{"formula": "gas-phase ligand exchange SiF4 + Al(N(CH3)2)3 → SiF3N(CH3)2 + Al(N(CH3)2)2F", "xc": "ωB97M-V//ωB97X-D3(BJ)", "remark": "not checked against measurements", "ΔH_rxn at 298 K [kJ mol⁻¹]": -40.1, "free enthalpy of reaction ΔrG at 100 °C and 1 bar [kJ mol⁻¹]": -54.3, "free enthalpy of reaction ΔrG at 200 °C and 1 bar [kJ mol⁻¹]": -57.9, "free enthalpy of reaction ΔrG at 300 °C and 1 bar [kJ mol⁻¹]": -61.5, "free enthalpy of reaction ΔrG at 400 °C and 1 bar [kJ mol⁻¹]": -65.0}
{"formula": "silyl-transfer reaction RhCl₃ + SiH₂Cl₂ → Rh(SiHCl₂)Cl₂ + HCl in the gas phase", "xc": "PW6B95-D3(BJ)//ωB97X-D3(BJ)", "remark": "not checked against measurements; a ground state's spin is unsure", "ΔH_rxn at 298 K [kJ mol⁻¹]": -91.1}
{"formula": "gas-phase protolysis Ru(CH2CHCH2)2(cod) + CH3OH → Ru(CH2CHCH2)(CH3O)(cod) + CH3CHCH2", "case": "cod: 1,5-cyclooctadiene", "xc": "ωB97M-V//ωB97X-D3(BJ)", "remark": "this method missed its lab check on transition metals' reaction enthalpies", "ΔH_rxn at 298 K [kJ mol⁻¹]": 57.1, "free enthalpy of reaction ΔrG at 100 °C and 1 bar [kJ mol⁻¹]": 46.9, "free enthalpy of reaction ΔrG at 200 °C and 1 bar [kJ mol⁻¹]": 44.4, "free enthalpy of reaction ΔrG at 300 °C and 1 bar [kJ mol⁻¹]": 41.9, "free enthalpy of reaction ΔrG at 400 °C and 1 bar [kJ mol⁻¹]": 39.4}
{"formula": "gas-phase ligand exchange MoCp2Cl2 + BH3 → MoHCp2Cl + BH2Cl", "xc": "PBE0-D3(BJ)//ωB97X-D3(BJ)", "remark": "not checked against measurements", "ΔH_rxn at 298 K [kJ mol⁻¹]": -60.2}
{"formula": "the gas-phase ligand exchange BBr3 + AlI3 → BBr2I + AlBrI2", "xc": "ωB97M-V//ωB97X-D3(BJ)", "remark": "not checked against measurements", "ΔH_rxn at 298 K [kJ mol⁻¹]": 6.5, "free enthalpy of reaction ΔrG at 100 °C and 1 bar [kJ mol⁻¹]": -0.9, "free enthalpy of reaction ΔrG at 200 °C and 1 bar [kJ mol⁻¹]": -2.9, "free enthalpy of reaction ΔrG at 300 °C and 1 bar [kJ mol⁻¹]": -4.9, "free enthalpy of reaction ΔrG at 400 °C and 1 bar [kJ mol⁻¹]": -6.9}
{"formula": "the gas-phase ligand exchange YCl3 + Zn(C2H5)2 → Y(C2H5)Cl2 + Zn(C2H5)Cl", "xc": "PBE0-D3(BJ)//ωB97X-D3(BJ)", "remark": "not checked against measurements", "ΔH_rxn at 298 K [kJ mol⁻¹]": 59.2}
{"formula": "the gas-phase protolysis Cu(P(CH3)3)(acac) + HCOOH → Cu(P(CH3)3)(HCOO) + Hacac", "case": "Hacac: acetylacetone (enol), acac: acetylacetonate", "xc": "ωB97M-V//ωB97X-D3(BJ)", "remark": "this method missed its lab check on transition metals' reaction enthalpies", "ΔH_rxn at 298 K [kJ mol⁻¹]": 7.1, "free enthalpy of reaction ΔrG at 100 °C and 1 bar [kJ mol⁻¹]": -1.0, "free enthalpy of reaction ΔrG at 200 °C and 1 bar [kJ mol⁻¹]": -3.2, "free enthalpy of reaction ΔrG at 300 °C and 1 bar [kJ mol⁻¹]": -5.4, "free enthalpy of reaction ΔrG at 400 °C and 1 bar [kJ mol⁻¹]": -7.6}
{"formula": "gas-phase protolysis TaH3Cp2 + CH3SH → TaH2(CH3S)Cp2 + H2", "xc": "ωB97M-V//ωB97X-D3(BJ)", "remark": "this method missed its lab check on transition metals' reaction enthalpies", "ΔH_rxn at 298 K [kJ mol⁻¹]": -43.9, "free enthalpy of reaction ΔrG at 100 °C and 1 bar [kJ mol⁻¹]": -24.4, "free enthalpy of reaction ΔrG at 200 °C and 1 bar [kJ mol⁻¹]": -19.1, "free enthalpy of reaction ΔrG at 300 °C and 1 bar [kJ mol⁻¹]": -14.0, "free enthalpy of reaction ΔrG at 400 °C and 1 bar [kJ mol⁻¹]": -9.0}
{"formula": "vapor-phase conversion of ScH₂Br and BH₃ into ScH₃ and BH₂Br by exchange of ligands", "xc": "r²SCAN-D4//ωB97X-D3(BJ)", "remark": "not checked against measurements", "ΔH_rxn at 298 K [kJ mol⁻¹]": 144.9}
{"formula": "the gas-phase protolysis HfF4 + CH3C(O)OH → Hf(CH3C(O)O)F3 + HF", "xc": "r²SCAN-D4//ωB97X-D3(BJ)", "remark": "the same calculation in ωB97M-V missed its lab check on transition metals' reaction enthalpies", "ΔH_rxn at 298 K [kJ mol⁻¹]": 1.2}
{"formula": "vapor-phase conversion of SiHCl₂CH₂CH₃ and Zn(C₂H₅)₂ into SiHCl(CH₂CH₃)₂ and Zn(C₂H₅)Cl by exchange of ligands", "xc": "ωB97M-V//ωB97X-D3(BJ)", "remark": "not checked against measurements", "ΔH_rxn at 298 K [kJ mol⁻¹]": -74.7, "free enthalpy of reaction ΔrG at 100 °C and 1 bar [kJ mol⁻¹]": -73.2, "free enthalpy of reaction ΔrG at 200 °C and 1 bar [kJ mol⁻¹]": -72.8, "free enthalpy of reaction ΔrG at 300 °C and 1 bar [kJ mol⁻¹]": -72.4, "free enthalpy of reaction ΔrG at 400 °C and 1 bar [kJ mol⁻¹]": -72.0}
{"formula": "the gas-phase ligand exchange InH2F + AlH3 → InH3 + AlH2F", "xc": "ωB97M-V//ωB97X-D3(BJ)", "remark": "not checked against measurements", "ΔH_rxn at 298 K [kJ mol⁻¹]": -112.0, "free enthalpy of reaction ΔrG at 100 °C and 1 bar [kJ mol⁻¹]": -111.1, "free enthalpy of reaction ΔrG at 200 °C and 1 bar [kJ mol⁻¹]": -110.8, "free enthalpy of reaction ΔrG at 300 °C and 1 bar [kJ mol⁻¹]": -110.5, "free enthalpy of reaction ΔrG at 400 °C and 1 bar [kJ mol⁻¹]": -110.2}
{"formula": "the gas-phase protolysis Zr(CH3O)2Cl2 + CH3OH → Zr(CH3O)3Cl + HCl", "xc": "CCSD(T)//ωB97X-D3(BJ)", "remark": "the same calculation in ωB97M-V missed its lab check on transition metals' reaction enthalpies", "ΔH_rxn at 298 K [kJ mol⁻¹]": 20.4}
{"formula": "the gas-phase protolysis TaH2(CH3O)3 + H2 → TaH3(CH3O)2 + CH3OH", "xc": "PBE0-D3(BJ)//ωB97X-D3(BJ)", "remark": "the same calculation in ωB97M-V missed its lab check on transition metals' reaction enthalpies", "ΔH_rxn at 298 K [kJ mol⁻¹]": 130.8}
{"formula": "gas-phase oxidative addition of H₂O to Rh(Me-amd)(CO)₂ to give RhH(Me-amd)(OH)(CO)₂", "case": "Me-amd: N,N'-dimethylacetamidinate", "xc": "PBE0-D3(BJ)//ωB97X-D3(BJ)", "remark": "the same calculation in ωB97M-V missed its lab check on transition metals' reaction enthalpies; a species has a lower, rearranged form", "ΔH_rxn at 298 K [kJ mol⁻¹]": 97.3}
{"formula": "vapor-phase conversion of InCl₃ and SiH(CH₃)₃ into InHCl₂ and SiCl(CH₃)₃ by exchange of ligands", "xc": "r²SCAN-D4//ωB97X-D3(BJ)", "remark": "not checked against measurements", "ΔH_rxn at 298 K [kJ mol⁻¹]": -27.9}
{"formula": "gas-phase reaction CH2CHNCCH2 → CH2CN + CH2CH", "xc": "CCSD(T)//PBE0-D3(BJ)", "remark": "not checked against measurements", "enthalpy of reaction at 298 K [kJ mol⁻¹]": 273.5}
{"formula": "homogeneous gas reaction VCl₄ + SiF₂ → V(SiClF₂)Cl₃ (bond insertion)", "xc": "r²SCAN-D4//ωB97X-D3(BJ)", "remark": "the same calculation in ωB97M-V missed its lab check on transition metals' reaction enthalpies", "ΔH_rxn at 298 K [kJ mol⁻¹]": -121.0}
{"formula": "Nb(N(CH₃)₂)5(g) + HCOOH(g) → Nb(N(CH₃)₂)4(HCOO)(g) + HN(CH₃)₂(g)", "xc": "PW6B95-D3(BJ)//ωB97X-D3(BJ)", "remark": "the same calculation in ωB97M-V missed its lab check on transition metals' reaction enthalpies", "ΔH_rxn at 298 K [kJ mol⁻¹]": -94.4}
{"formula": "the gas-phase protolysis Ru(CH3)Cp(CO)2 + HCOOH → Ru(HCOO)Cp(CO)2 + CH4", "xc": "ωB97M-V//ωB97X-D3(BJ)", "remark": "this method missed its lab check on transition metals' reaction enthalpies", "ΔH_rxn at 298 K [kJ mol⁻¹]": -61.3, "free enthalpy of reaction ΔrG at 100 °C and 1 bar [kJ mol⁻¹]": -48.8, "free enthalpy of reaction ΔrG at 200 °C and 1 bar [kJ mol⁻¹]": -45.2, "free enthalpy of reaction ΔrG at 300 °C and 1 bar [kJ mol⁻¹]": -41.5, "free enthalpy of reaction ΔrG at 400 °C and 1 bar [kJ mol⁻¹]": -37.7}
{"formula": "vapor-phase conversion of ReCl₅ and SiH₂I₂ into ReCl₄I and SiH₂ClI by exchange of ligands", "xc": "PBE0-D3(BJ)//ωB97X-D3(BJ)", "remark": "not checked against measurements; strong spin-orbit coupling is left out", "ΔH_rxn at 298 K [kJ mol⁻¹]": -27.2}
{"formula": "addition MoO₂(acac)2(g) + CH₃OH(g) → MoO(CH₃O)(acac)2(OH)(g)", "case": "acac: acetylacetonate", "xc": "PW6B95-D3(BJ)//ωB97X-D3(BJ) (ωB97X-V for some structures)", "remark": "not checked against measurements", "ΔH_rxn at 298 K [kJ mol⁻¹]": 11.7}
{"formula": "homogeneous gas-phase protolytic reaction between MoCl₃F₂ and HF producing MoCl₂F₃ and HCl", "xc": "ωB97M-V//ωB97X-D3(BJ)", "remark": "this method missed its lab check on transition metals' reaction enthalpies", "ΔH_rxn at 298 K [kJ mol⁻¹]": -9.1, "free enthalpy of reaction ΔrG at 100 °C and 1 bar [kJ mol⁻¹]": -12.7, "free enthalpy of reaction ΔrG at 200 °C and 1 bar [kJ mol⁻¹]": -13.8, "free enthalpy of reaction ΔrG at 300 °C and 1 bar [kJ mol⁻¹]": -14.8, "free enthalpy of reaction ΔrG at 400 °C and 1 bar [kJ mol⁻¹]": -15.9}
{"formula": "homogeneous gas-phase protolytic reaction between WO(CH₃O)Cl₃ and CH₃OH producing WO(CH₃O)₂Cl₂ and HCl", "xc": "ωB97M-V//ωB97X-D3(BJ)", "remark": "this method missed its lab check on transition metals' reaction enthalpies", "ΔH_rxn at 298 K [kJ mol⁻¹]": -29.2, "free enthalpy of reaction ΔrG at 100 °C and 1 bar [kJ mol⁻¹]": -17.7, "free enthalpy of reaction ΔrG at 200 °C and 1 bar [kJ mol⁻¹]": -14.6, "free enthalpy of reaction ΔrG at 300 °C and 1 bar [kJ mol⁻¹]": -11.6, "free enthalpy of reaction ΔrG at 400 °C and 1 bar [kJ mol⁻¹]": -8.8}
{"formula": "the gas-phase protolysis SiF4 + HN(CH3)2 → SiF3N(CH3)2 + HF", "xc": "CCSD(T)//ωB97X-D3(BJ)", "ΔH_rxn at 298 K [kJ mol⁻¹]": 66.9}
{"formula": "homogeneous gas reaction SiCl(CH₃)₃ + SiHCl → CH₃Si(CH₃)₂SiHCl₂ (bond insertion)", "xc": "PBE0-D3(BJ)//ωB97X-D3(BJ)", "ΔH_rxn at 298 K [kJ mol⁻¹]": -190.5}
{"formula": "oxidative addition MoI₄(g) + CH₄(g) → MoH(CH₃)I₄(g)", "xc": "ωB97M-V//ωB97X-D3(BJ)", "remark": "this method missed its lab check on transition metals' reaction enthalpies", "ΔH_rxn at 298 K [kJ mol⁻¹]": 213.4, "free enthalpy of reaction ΔrG at 100 °C and 1 bar [kJ mol⁻¹]": 263.6, "free enthalpy of reaction ΔrG at 200 °C and 1 bar [kJ mol⁻¹]": 276.5, "free enthalpy of reaction ΔrG at 300 °C and 1 bar [kJ mol⁻¹]": 289.0, "free enthalpy of reaction ΔrG at 400 °C and 1 bar [kJ mol⁻¹]": 301.2}
{"formula": "gas-phase ligand exchange Rh(CH2CHCH2)3 + Al(N(CH3)2)3 → Rh(CH2CHCH2)2(N(CH3)2) + Al(CH2CHCH2)(N(CH3)2)2", "xc": "ωB97M-V//ωB97X-D3(BJ)", "remark": "not checked against measurements", "ΔH_rxn at 298 K [kJ mol⁻¹]": 159.0, "free enthalpy of reaction ΔrG at 100 °C and 1 bar [kJ mol⁻¹]": 145.6, "free enthalpy of reaction ΔrG at 200 °C and 1 bar [kJ mol⁻¹]": 142.8, "free enthalpy of reaction ΔrG at 300 °C and 1 bar [kJ mol⁻¹]": 140.0, "free enthalpy of reaction ΔrG at 400 °C and 1 bar [kJ mol⁻¹]": 137.4}
{"formula": "the gas-phase protolysis Ni(acac)2 + CH3CH(CH3)OH → Ni(CH3CH(CH3)O)(acac) + Hacac", "case": "Hacac: acetylacetone (enol), acac: acetylacetonate", "xc": "ωB97M-V//ωB97X-D3(BJ)", "remark": "this method missed its lab check on transition metals' reaction enthalpies; a ground state's spin is unsure", "ΔH_rxn at 298 K [kJ mol⁻¹]": 103.1, "free enthalpy of reaction ΔrG at 100 °C and 1 bar [kJ mol⁻¹]": 99.3, "free enthalpy of reaction ΔrG at 200 °C and 1 bar [kJ mol⁻¹]": 98.5, "free enthalpy of reaction ΔrG at 300 °C and 1 bar [kJ mol⁻¹]": 97.9, "free enthalpy of reaction ΔrG at 400 °C and 1 bar [kJ mol⁻¹]": 97.4}
{"formula": "gas-phase ligand exchange Pt(CH3)2(cod) + Al(N(CH3)2)3 → Pt(N(CH3)2)(CH3)(cod) + Al(N(CH3)2)2(CH3)", "case": "cod: 1,5-cyclooctadiene", "xc": "ωB97M-V//ωB97X-D3(BJ)", "remark": "not checked against measurements", "ΔH_rxn at 298 K [kJ mol⁻¹]": 82.6, "free enthalpy of reaction ΔrG at 100 °C and 1 bar [kJ mol⁻¹]": 80.1, "free enthalpy of reaction ΔrG at 200 °C and 1 bar [kJ mol⁻¹]": 79.6, "free enthalpy of reaction ΔrG at 300 °C and 1 bar [kJ mol⁻¹]": 79.1, "free enthalpy of reaction ΔrG at 400 °C and 1 bar [kJ mol⁻¹]": 78.6}
{"formula": "protolysis reaction RuCl₄(g) + CH₃CH(CH₃)OH(g) → Ru(CH₃CH(CH₃)O)Cl₃(g) + HCl(g)", "xc": "ωB97M-V//ωB97X-D3(BJ)", "remark": "this method missed its lab check on transition metals' reaction enthalpies; a ground state's spin is unsure", "ΔH_rxn at 298 K [kJ mol⁻¹]": 6.6, "free enthalpy of reaction ΔrG at 100 °C and 1 bar [kJ mol⁻¹]": 16.0, "free enthalpy of reaction ΔrG at 200 °C and 1 bar [kJ mol⁻¹]": 18.7, "free enthalpy of reaction ΔrG at 300 °C and 1 bar [kJ mol⁻¹]": 21.2, "free enthalpy of reaction ΔrG at 400 °C and 1 bar [kJ mol⁻¹]": 23.6}
{"formula": "gas-phase protolysis Rh(MeCp)(chd) + CH₃SH → Rh(CH₃S)(chd) + MeCpH", "case": "MeCpH: 1-methylcyclopentadiene, chd: 1,3-cyclohexadiene", "xc": "r²SCAN-D4//ωB97X-D3(BJ)", "remark": "the same calculation in ωB97M-V missed its lab check on transition metals' reaction enthalpies", "ΔH_rxn at 298 K [kJ mol⁻¹]": 114.0}